Calculated properties

Ru(0001) B step with a triangular microfacet, Si at every third edge position and a single Ru adatom at it
functional: RPBE
remark: the same calculation in r2SCAN+rVV10 missed its lab check on barriers; functionals disagree on its spin; the added element's arrangement is assumed
hopping barrier on the upper terrace: 0.782 eV
hopping barrier along the step's foot: 0.627 eV
barrier for descending the step by a hop, from its upper edge: 0.658 eV
Ehrlich-Schwoebel barrier by a hop (descent saddle less terrace saddle): -0.020 eV
barrier for descending the step by exchange, from its upper edge: 0.269 eV
Ehrlich-Schwoebel barrier by exchange (descent saddle less terrace saddle): -0.408 eV

single Al adatom at a B-type step on Al(111) with Si in every other edge site
functional: RPBE
remark: the same calculation in r2SCAN+rVV10 missed its lab check on barriers; a lower route may have been missed; the added element's arrangement is assumed
hopping barrier on the upper terrace: 0.101 eV
hopping barrier along the step's foot: 0.342 eV
barrier for descending the step by a hop, from its upper edge: 0.016 eV
Ehrlich-Schwoebel barrier by a hop (descent saddle less terrace saddle): -0.205 eV
barrier for descending the step by exchange, from its upper edge: 0.073 eV
Ehrlich-Schwoebel barrier by exchange (descent saddle less terrace saddle): -0.148 eV

a single Cu adatom at a close-packed step, with Ag in every second site of its edge, of Cu(100)
functional: GGA-PBEsol
remark: the same calculation in r2SCAN+rVV10 missed its lab check on barriers; the adatom is metastable, as it's lower once it enters or rearranges the surface; the added element's arrangement is assumed
hopping barrier on the upper terrace: 0.630 eV
hopping barrier along the step's foot: 0.477 eV
barrier for descending the step by a hop, from its upper edge: 0.910 eV
Ehrlich-Schwoebel barrier by a hop (descent saddle less terrace saddle): 0.439 eV
barrier for descending the step by exchange, from its upper edge: 0.334 eV
Ehrlich-Schwoebel barrier by exchange (descent saddle less terrace saddle): -0.137 eV

single Mg adatom at a close-packed step of Mo(110)
functional: RPBE
remark: the same calculation in r2SCAN+rVV10 missed its lab check on barriers
hopping barrier on the upper terrace: 0.178 eV
hopping barrier along the step's foot: 0.231 eV
barrier for descending the step by a hop, from its upper edge: 0.525 eV
Ehrlich-Schwoebel barrier by a hop (descent saddle less terrace saddle): 0.444 eV

single Ir adatom at a B-type step on Ir(111) with Si in every other edge site
functional: r2SCAN+rVV10
remark: this method missed its lab check on barriers; the adatom is metastable, as it's lower once it enters or rearranges the surface; the added element's arrangement is assumed
hopping barrier on the upper terrace: 0.363 eV
hopping barrier along the step's foot: 1.407 eV
Ehrlich-Schwoebel barrier by a hop (descent saddle less terrace saddle): -0.578 eV
Ehrlich-Schwoebel barrier by exchange (descent saddle less terrace saddle): -0.850 eV

single Ir adatom at an A step (with a square microfacet) of Rh(111)
functional: RPBE
remark: the same calculation in r2SCAN+rVV10 missed its lab check on barriers; the adatom is metastable, as it's lower once it enters or rearranges the surface
hopping barrier on the upper terrace: 0.235 eV
hopping barrier along the step's foot: 0.848 eV
barrier for descending the step by a hop, from its upper edge: 0.615 eV
Ehrlich-Schwoebel barrier by a hop (descent saddle less terrace saddle): 0.303 eV
barrier for descending the step by exchange, from its upper edge: 0.190 eV
Ehrlich-Schwoebel barrier by exchange (descent saddle less terrace saddle): -0.122 eV

single Au adatom at an A step (with a square microfacet) of Co(0001)
functional: RPBE
remark: the same calculation in r2SCAN+rVV10 missed its lab check on barriers
hopping barrier on the upper terrace: 0.078 eV
hopping barrier along the step's foot: 0.233 eV
barrier for descending the step by a hop, from its upper edge: 0.312 eV
Ehrlich-Schwoebel barrier by a hop (descent saddle less terrace saddle): 0.105 eV
barrier for descending the step by exchange, from its upper edge: 0.598 eV
Ehrlich-Schwoebel barrier by exchange (descent saddle less terrace saddle): 0.391 eV